Computed values

r²SCAN run on Ta2RhAl3 [P63/mmc] finished: near-Fermi-level density of states (DOS, window half-width ≈ 0.4 eV) = 0.535 states/eV per atom
r²SCAN run on Rb3WS4 [I-43m] finished: near-Fermi-level density of states (DOS, window half-width ≈ 0.4 eV) = 0.568 states/eV per atom, ω_max(Γ) of the simulation cell = 429.6 cm^-1
GGA-PBEsol run on SrY3Si4 [Cm] finished: near-Fermi-level density of states (DOS, window half-width ≈ 0.4 eV) = 0.570 states/eV per atom, excess enthalpy over a mechanical mixture of Cmcm YSi and Cmcm SrSi = 67.15 meV atom⁻¹
r²SCAN run on Sn2Sb3As3 [Fmm2] finished: near-Fermi-level density of states (DOS, window half-width ≈ 0.4 eV) = 0.384 states/eV per atom, ω_max(Γ) of the simulation cell = 181.8 cm^-1
GGA-PBEsol run on Ru2N [Pnnm] finished: near-Fermi-level density of states (DOS, window half-width ≈ 0.4 eV) = 0.833 states/eV per atom, ω_max(Γ) of the simulation cell = 637.5 cm^-1
r²SCAN run on Hf2N [P42/mnm] finished: near-Fermi-level density of states (DOS, window half-width ≈ 0.4 eV) = 0.381 states/eV per atom, ω_max(Γ) of the simulation cell = 559.4 cm^-1
HISS run on La2GaAl2Ge [Amm2] finished: near-Fermi-level density of states (DOS, window half-width ≈ 0.4 eV) = 0.340 states/eV per atom
HSE12s run on CaHf2Ir2 [Fmmm] finished: near-Fermi-level density of states (DOS, window half-width ≈ 0.4 eV) = 0.515 states/eV per atom
HISS run on CaLaPd6Au4 [Immm] finished: near-Fermi-level density of states (DOS, window half-width ≈ 0.4 eV) = 0.251 states/eV per atom
GGA-PBEsol run on Sc6NiRu2Ir3 [C2/m], uniaxially strained by +3% along [010], zero transverse strain finished: near-Fermi-level density of states (DOS, window half-width ≈ 0.4 eV) = 0.369 states/eV per atom, energy difference ΔE with respect to the unstrained lattice = 11.70 meV atom⁻¹, σ (uniaxial, tension positive) = 7.499 GPa
GGA-PBEsol run on Ta6CN5 [P-31m] finished: near-Fermi-level density of states (DOS, window half-width ≈ 0.4 eV) = 0.257 states/eV per atom, GH = 218.1 GPa, isotropic Young's modulus in the Voigt–Reuss–Hill (VRH) scheme = 544.2 GPa, elastic modulus C11 = 662.2 GPa, elastic modulus C12 = 239.0 GPa, elastic modulus C13 = 185.5 GPa
SG4 run on In5Ge [P2/m] finished: near-Fermi-level density of states (DOS, window half-width ≈ 0.4 eV) = 0.443 states/eV per atom
HSE run on Nb2Pt3Zn [P4/mmm] finished: near-Fermi-level density of states (DOS, window half-width ≈ 0.4 eV) = 0.333 states/eV per atom
HSE12s run on manganese gallium nitride (Mn3GaN) [P4/mmm] (remark: not the ground state) finished: near-Fermi-level density of states (DOS, window half-width ≈ 0.4 eV) = 0.314 states/eV per atom, maximum local spin moment = 4.182 Bohr magnetons; vs experiment: Mn3GaN (cubic, Pm-3m): ordered moment 2.34 μB (for Mn, 4.2 K)
optB88-vdW run on FeTl3 [P42/mnm] finished: near-Fermi-level density of states (DOS, window half-width ≈ 0.4 eV) = 0.616 states/eV per atom, degree of spin polarisation around EF = -6.96 %, maximum local spin moment = 2.412 Bohr magnetons
GGA-PBEsol run on GdY5Ag4Al2 [I4/mmm] finished: near-Fermi-level density of states (DOS, window half-width ≈ 0.4 eV) = 1.026 states/eV per atom, degree of spin polarisation around EF = -21.25 %, GH = 32.05 GPa, isotropic Young's modulus in the Voigt–Reuss–Hill (VRH) scheme = 83.66 GPa, ω_max(Γ) of the simulation cell = 262.3 cm^-1, maximum local spin moment = 7.051 Bohr magnetons
GGA-PBEsol run on ZrNb2 [Fmmm] (remark: doubtful: it relaxed to a cell whose proportions differ from the given one's by over 8%) finished: near-Fermi-level density of states (DOS, window half-width ≈ 0.4 eV) = 1.381 states/eV per atom, ω_max(Γ) of the simulation cell = 179.1 cm^-1
HSE run on Y2La4Pd3Pt3 [I4/mmm] finished: near-Fermi-level density of states (DOS, window half-width ≈ 0.4 eV) = 0.594 states/eV per atom
DFT-LDA run on ScRhNiIn [Imm2] finished: near-Fermi-level density of states (DOS, window half-width ≈ 0.4 eV) = 0.643 states/eV per atom
DFT-LDA run on W3Ta [R-3m] finished: near-Fermi-level density of states (DOS, window half-width ≈ 0.4 eV) = 0.407 states/eV per atom
GGA-PBEsol run on MnPd3O6 [Cmmm] finished: near-Fermi-level density of states (DOS, window half-width ≈ 0.4 eV) = 0.358 states/eV per atom, degree of spin polarisation around EF = -23.20 %, ω_max(Γ) of the simulation cell = 711.9 cm^-1, maximum local spin moment = 3.548 Bohr magnetons
HSE12s run on MoRu3Al2 [P4/mmm] finished: near-Fermi-level density of states (DOS, window half-width ≈ 0.4 eV) = 0.359 states/eV per atom
DFT-LDA run on VSeCl [P21/m] (remark: doubtful: the result may owe much to the strain of another method's geometry) finished: near-Fermi-level density of states (DOS, window half-width ≈ 0.4 eV) = 0.635 states/eV per atom, degree of spin polarisation around EF = -6.07 %, maximum local spin moment = 0.202 Bohr magnetons
HSE run on WAl [Fd-3m] finished: near-Fermi-level density of states (DOS, window half-width ≈ 0.4 eV) = 0.219 states/eV per atom